| Formula | Space group | Case | Functional | Result |
|---|---|---|---|---|
| Ca3Sb2S4Te2 | R-3m | - | r²SCAN+D3(BJ) | unit cell dimension a 4.077 angstrom; lattice constant c 59.87 angstrom |
| fluorite-type NiSi2 | - | point defect Be_{Ni}, 1 out of 8 | r²SCAN | unit cell dimension a 5.397 angstrom; average of the 8 shortest interatomic distances from the doping site 2.332 angstrom; relative change in mean atomic volume 0.460 % |